DFT results

Within a mean-field microkinetic model on optB88-vdW//rev-vdW-DF2 (worse than guessing on published processes), Ir grown on Ir(211) by thermal ALD from alternating exposures to (MeCp)Ir(cod) and O3 (doses: 10 Pa for 2 s then 100 Pa for 10 s, with 5 s purges, cod: 1,5-cyclooctadiene) (remark: this model missed its lab check; every site acts as a step edge in the model; the precursor already loosens a ligand as it lands; the model has no sink for the precursor's carbon, so any that stays limits growth; saturation is unsure, as dense layers rebuild the surface; no growth of Ir, with solid IrO2 favoured; that may be false, as this functional puts deposition too far uphill) is found to have a net number of Ir atoms deposited per unit area per cycle at 100 °C of 0.00 atoms/nm². a thermal ALD recipe for IrSi (pulse order: Ir(acetylacetonate)3, Si3H8) on IrSi(011) with Si surface termination (b < a < c cell) (doses: 10 Pa for 2 s then 100 Pa for 10 s, with 5 s purges, acac: acetylacetonate) was studied in a mean-field microkinetic model on rev-vdW-DF2 (worse than guessing on published processes) (remark: this model missed its lab check; growth from the precursor alone may be false; the model has no sink for the precursor's carbon, so any that stays limits growth; unlimited, CVD-like growth from an endless supply of gas, off the film's composition, with solid SiO2 favoured), where its net number of Ir atoms deposited per unit area per cycle at 400 °C equals 60 atoms/nm² and its net number of Si atoms deposited per unit area per cycle at 400 °C equals 100 atoms/nm².